Calculated properties

| formula | space group | system | experimental value | theory | remark | result |
|---|---|---|---|---|---|---|
| TiC | - | (001) film, about 11 Å thick, with Zr for the outermost Ti | - | vdW-DF2 | - | work function 3.55 eV |
| ScInN$_{2}$ | C2/m | - | - | PET-OMat-S+D3(BJ) (machine-learned potential) | - | volume 12.0 Å³ per atom |
| TiNbP$_{2}$ | Imm2 | (100) surface plane, d$_{slab}$ = 8.3 Å | - | rev-vdW-DF2 | - | work function 4.71 eV |
| Mg2CdZn3O6 | R3 | - | - | HSE06+D3(BJ) | - | computed widest gap near the Fermi level 2.937 eV; computed gap between filled and empty levels 2.937 eV |
| hexagonal GaTe | P63/mmc | sheet, 3 layers | - | r2SCAN+D3(BJ) | - | electron affinity 4.00 eV |
| TiTaMoSi$_{6}$ | P2 | - | - | GGA-PBEsol | - | volume 13.8 Å³ per atom |
| Fe3Ir4In | Pmmm | - | - | SevenNet-l3i5 (machine-learned potential) | doubtful: it relaxed to a cell whose proportions differ from the given one's by over 8% | formation energy -0.04 eV per atom |
| Pb$_{2}$HfTiO$_{6}$ | P4mm | Ga$_{\mathrm{Pb}}$ center, 1 out of 6 | - | HSE | - | computed gap between filled and empty levels 1.849 eV; net spin moment of the cell 1 μB; largest spin moment on one atom 0.169 μB |
| AlN | - | (0001) biaxial strain, ε$_{∥}$ = +2.4% | unstrained AlN (wurtzite, P63mc): band gap = 6.2 eV (300 K, direct) | HSE06@PBE | - | computed widest gap near the Fermi level 5.016 eV; computed gap between filled and empty levels 5.016 eV |
| InGaAlP3 | Cm | (010) surface, 8.0 Å film | - | HSE06@PBE | - | electron affinity 3.76 eV |
| TaNb$_{2}$CN$_{2}$ | Immm | (001) surface plane, d$_{slab}$ = 18.9 Å | - | rev-vdW-DF2 | doubtful | density of states within about 0.2 eV of the Fermi level 0.436 states/eV per atom |
| wurtzite AlP | P6$_{3}$mc | (10-10) surface plane, d$_{slab}$ = 13.4 Å | - | HSE06@PBE | - | electron affinity 3.67 eV |